1. tetragonal BaCu2O2 (I41/amd, No. 141): WC hole effective mass (harmonic mean over directions) 0.902 m0
2. C10Br8N2 (P21/c), at 3 GPa: r2SCAN+D3(BJ) (remark: doubtful) hole effective mass (harmonic mean over directions) 2.443 m0
3. Cd3Pb5O8 (Cm): r2SCAN hole effective mass (harmonic mean over directions) 0.826 m0
4. Ca4Sb2S (I4/mmm): AK13 hole effective mass (harmonic mean over directions) 0.513 m0
5. monoclinic WAlO4 (C2/m, No. 12), -1.2% biaxial strain in the (001) plane: PBEsol (remark: doubtful) hole effective mass (harmonic mean over directions) 4.771 m0
6. monoclinic CaAu2GeS2Se2 (C2, No. 5), -1.2% biaxial strain in the (100) plane: r2SCAN+D3(BJ) hole effective mass (harmonic mean over directions) 0.588 m0, strain energy 1.058 meV per atom, average in-plane stress (σ_xx + σ_yy)/2 (tensile > 0) -0.540 GPa
7. tetragonal SnGe4Se3Te2 (I4mm, No. 107): r2SCAN hole effective mass (harmonic mean over directions) 0.126 m0
8. pretulite (ScPO4), +1.6% uniaxial strain along [100]: r2SCAN (remark: doubtful) hole effective mass (harmonic mean over directions) 2.587 m0